First-principles data

According to GGA-PBE, rhombohedral Ga4P2AsSb (11-20) (space group R3m, no. 160) (10.2 Å thick) has a surface energy γ of 0.50 J/m2.
According to GGA-PBEsol, the (010) surface of Ge2N2O (space group Cmc21) (5.8 Å film) has a surface energy γ of 1.61 J/m2.
At the r²SCAN level, monoclinic Co2GeSi (100) (space group C2/m, no. 12) (17.3 Å thick) (remark: doubtful: it includes the strain energy of another functional's geometry) shows a surface energy γ of 1.89 J/m2.
According to MACE-MPA-0 (machine-learned potential), tetragonal BiZnK (100) (space group P4/nmm, no. 129) (4.7 Å thick) has a surface energy γ of 0.26 J/m2.